Calculated properties

We ran LC-ωPBE-D3(BJ)/SMD//B3LYP-D4 on OH⁻-mediated Sc–O bond scission in the Sc2O3 model cluster ScCl2(H2O)-OSc(OH)2(H2O) in water (hydrolysis in 1 M etchant with 3 extra explicit solvent waters) (remark: this method missed its lab check; the change with temperature is unreliable; the metal has fewer neighbors than in many solids, so may react far more easily than its film; the metal may hold too few waters; ωB97M-V's barriers on metals are below measured ones; forms with a further bridge, which can be much lower, were left out) and found that its common logarithm of the transition-state theory (TST) rate per bond per second in 1 molar etchant at 80 °C is 5.2.
When the aqueous cleavage of the Si-C bond of SiF3-CH2Cl (a cluster model of a low-k film, as made or after a plasma) by HF (3 additional explicit water molecules, 1 M etchant, associative mechanism) is calculated with LC-ωPBE-D3(BJ)/SMD//B3LYP-D4 (remark: this method missed its lab check; the change with temperature is unreliable), the common logarithm of the transition-state theory (TST) rate per bond per second in 1 molar etchant at 80 °C is -8.5.
We ran r2SCAN-D4/SMD//B3LYP-D4 on the aqueous cleavage of the Si-O bond of SiH(SiH3)2-OH (a cluster model of silicon) by F⁻ (3 additional explicit water molecules, 1 M etchant, associative mechanism) (remark: this method missed its lab check; rough, as its top isn't a saddle) and found that its common logarithm of the transition-state theory (TST) rate per bond per second in 1 molar etchant at 25 °C is -1.8.
When Si–Si bond rupture on H₂O attack in aqueous medium (silicon represented by the cluster Si(SiH3)F2–SiH3) (1 further explicit water, in pure water, direct path with no adduct) is calculated with DLPNO-CCSD(T)/CBS//B3LYP-D4 plus ωB97M-V/SMD solvation (remark: this method missed its lab check; the change with temperature is unreliable), the log₁₀(k_TST/s⁻¹) per bond (pure H₂O, 80 °C) is -6.2 and the log₁₀(k_TST/s⁻¹) per bond (pure H₂O, 160 °C) is -4.0.